DFT results

When a free-standing (010) slab of polar orthorhombic (Pca21) Hf0.5Zr0.5O2 with 4 cation layers (polar axis c, Hf and Zr in alternate planes, bare) is calculated with one-shot HSE06 on r²SCAN+rVV10 orbitals and geometries (remark: this method missed its lab check; the k-mesh can miss a band edge), the IE from the bulk valence band edge (two-face mean) is 8.46 eV.
We ran r²SCAN+rVV10 on a free-standing (101) film of 8 cation layers cut from polar orthorhombic (Pca21) HfO2 (polar axis c, with 1 × (O replaced by NH) on each face per 36 Å² cell) (remark: the same calculation in HSE06 missed its lab check; it may have no barrier to the lower form; sensitive to the arrangement of H; only metastable; the k-mesh can miss a band edge) and found that its IP (bulk VBM, P⁺ surface) is 5.34 eV and its ionization energy (IE) from the bulk VBM at the face with negative polarization charge is 7.20 eV.
We ran r²SCAN+rVV10 on the 8-cation-layer unsupported (112) slab of anatase TiO2 (space group I41/amd) (bare) (remark: the same calculation in HSE06 missed its lab check; the k-mesh can miss a band edge) and found that its IE from the bulk valence band edge (two-face mean) is 8.17 eV.
When a free-standing (010) slab of polar orthorhombic (Pca21) ZrO2 with 6 cation layers (polar axis c, with 2 NH3 taken up on each face per 27 Å² cell) is calculated with HSE06 on r²SCAN+rVV10 geometries (remark: not checked against measurements; sensitive to the arrangement of H; the k-mesh can miss a band edge), the VBM depth below the mean vacuum level of the two faces is 5.51 eV, the E_vac − E_CBM averaged over both faces is 0.65 eV and the theoretical band gap (counting any surface states) is 4.87 eV.
When a free-standing (110) film of 8 cation layers cut from cubic (fluorite, Fm-3m) CeO2 (in-plane lattice relaxed, with areas as cut, bare) is calculated with one-shot HSE06 on r²SCAN+rVV10 orbitals and geometries (remark: this method missed its lab check; the k-mesh can miss a band edge), the IE from the bulk valence band edge (two-face mean) is 6.06 eV.
We ran r²SCAN+rVV10 on a freestanding (-111)-oriented monoclinic HfO2 (P21/c) thin film with a thickness of 6 cation layers (bare, doped with 1 Ba for Hf and 1 O vacancy per 44 Å² cell, dopants in the second cation layer) (remark: not checked against measurements; the k-mesh can miss a band edge) and found that its ionisation energy at the face closer to the dopants is 6.21 eV, its ionization energy at the surface far from the dopants is 6.83 eV, its χ (dopant-side surface) is 2.33 eV, its electron affinity (EA) at the face farther from the dopants is 2.95 eV and its theoretical band gap (counting any surface states) is 3.88 eV.
We ran one-shot HSE06 on r²SCAN+rVV10 orbitals and geometries on a free-standing (11-20) film of 12 cation layers cut from wurtzite (P63mc) AlN (bare) (remark: not checked against measurements; the k-mesh can miss a band edge) and found that its VBM depth below the mean vacuum level of the two faces is 6.70 eV, its E_vac − E_CBM averaged over both faces is 2.22 eV and its theoretical band gap (counting any surface states) is 4.48 eV.
When a substrate-free alpha-Al2O3 film (R-3c corundum) with (11-20) orientation and 10 layers of cations (indexed on a 4.8 × 4.8 × 13.0 Å cell, bare) is calculated with one-shot HSE06 on r²SCAN+rVV10 orbitals and geometries (remark: this method missed its lab check; the k-mesh can miss a band edge), the IE from the bulk valence band edge (two-face mean) is 9.61 eV.